HfMoN2 [P-6m2] by DFT (PBEsol) => lowest optical phonon at the zone centre (negative if imaginary) 115.2 cm⁻¹
rhombohedral NaMg2As2 [R-3m] by rev-vdW-DF2 => lowest optical phonon at the zone centre (negative if imaginary) -53.24 cm⁻¹